formula; symmetry; case; theory; result
KScRu2O6; Amm2; -; DFT-PBEsol; magnetization M 0.15 μB/atom
Al8BC5; R-3m; under uniaxial strain of +1.6% in the [0001] direction; PET-OMat-S (machine-learned potential); "strain energy per atom 2.910 meV/atom; uniaxial stress (tension positive) 4.837 GPa"